r²SCAN-D4//ωB97X-D3(BJ) gives the gas-phase dissociation SiEt(NMe2)3 → Si(NMe2)3 + C2H5 (remark: not checked against measurements) a 0 K bond dissociation energy of 3.34 eV.
scalar-relativistic MP2 gives a pair of neutral Be and Kr atoms in vacuum (lowest electronic state found, relative to the separate atoms) (remark: not checked against measurements) a V(r = 0.1 Å) of 10008.6 eV, a V(r = 0.125 Å) of 6931.6 eV, a V(r = 0.15 Å) of 5010.5 eV, a V(r = 0.2 Å) of 2873.6 eV, a V(r = 0.25 Å) of 1825.2 eV and a V(r = 0.3 Å) of 1254.2 eV.
rev-vdW-DF2 gives the reaction CH2C* → CHC* + H* on Co/Si-terminated CoSi2(110) (remark: not checked against measurements) a reaction energy at infinite separation of the adsorbed species of 0.41 eV.
ωB97M-V//ωB97X-D3(BJ) gives gaseous Ti(OEt)3 (name: triethoxotitanium) a cation relaxation energy (E$_{relaxed}$ − E$_{neutral}$ geometry) of -0.37 eV.
DD-PBE0 gives N on O's site in amorphous In-Zn oxide (In:Zn = 1:5) (at an O site originally bonded to Zn at 2.02 Å, Zn at 2.04 Å, Zn at 2.05 Å, In at 2.30 Å) (remark: a learned potential made the glass; not checked against measurements, and a related check on crystals missed; a single hole may be bound too weakly; one site in one model) an effective Hubbard correlation energy U of the defect of -0.56 eV.
ωB97M-V//ωB97X-D3(BJ) gives F⁻ formation from gas-phase NbF by electron attachment with loss of atomic Nb (remark: not checked against measurements) a thermodynamic threshold (T = 0 K) of 2.54 eV.
transition-state theory on HSE06-D3(BJ)//r²SCAN+rVV10 gives the reaction [C2H3O2]* + MoOCl4 → Cl* + [C2H3O2]MoOCl3 at a full inhibitor layer of acetic acid (bound by AcOH + OH* → C2H3O2* + H2O; 3.4 per nm²), less one molecule per cell, on amorphous SiO2 with 4.1 OH per nm² (1.45 nm² cell, gas at 10 Pa) (remark: not checked against measurements; from a constrained structure, not a true saddle; one patch of a glass that a learned potential made; the slab has a lower form; with estimated vibrations) a log10(k/s⁻¹) from the adsorbed state at 400 °C of -2.3.
r²SCAN gives C on Si's site next to interstitial Cl in diamond cubic Si (Fd-3m) (charge -1, Cs but nearly C3v symmetry, atom: the defect's Cl, with 1 Si and 1 C as neighbours) a highest local vibrational mode (LVM) frequency with only this atom allowed to move of 438 cm⁻¹, a second-highest vibrational wavenumber from the single-atom partial Hessian (all other atoms frozen) of 92 cm⁻¹ and a lowest principal Einstein frequency of the atom with the rest of the lattice held fixed of 91 cm⁻¹.
LC-ωPBE-D3(BJ)/SMD//B3LYP-D4 with no outer waters gives the aqueous equilibrium [MoF2(OH)2(H2O)2] + HF ⇌ [MoF3(OH)(H2O)2] + H2O (remark: not checked against measurements, and ωB97M-V/SMD's mean absolute error on binding constants is 8.1 log units) a decadic logarithm of K$_{eq}$ at 25 °C of 7.0.
r²SCAN+rVV10 gives Zr-site vacancy in a freestanding monolayer of the 1T polytype of ZrS$_2$ (remark: such values missed their lab check) a transition level ε(0/2+) measured from the VBM of 0.11 eV, a transition level ε(0/2+) measured down from the CBM of 1.43 eV, an ε(+2/0) vs. vacuum of -6.69 eV, a transition level ε(2-/0) measured from the VBM of 1.25 eV, a transition level ε(2-/0) measured down from the CBM of 0.29 eV and an ε(0/-2) vs. vacuum of -5.55 eV.
binary-encounter-Bethe (BEB) theory on Hartree-Fock orbitals with an ωB97M-V threshold predicts that gaseous In(NCO)3 (name: tris(isocyanato)indium) (remark: not checked against measurements) has a maximum total EI cross section of 14.9 Å² and an E(σ$_{max}$) for electron-impact ionization of 97 eV.
r²SCAN+SOC + Boltzmann transport with a constant mean free path gives Ru$_4$LaSb$_{12}$ (Im-3) (r2SCAN structure) (remark: the same calculation in r2SCAN missed its lab check) an ordinary Hall coefficient R$_0$ in the weak-field limit at 295 K (negative for electron-like carriers) of 13.9 ×10⁻¹⁰ m³/C.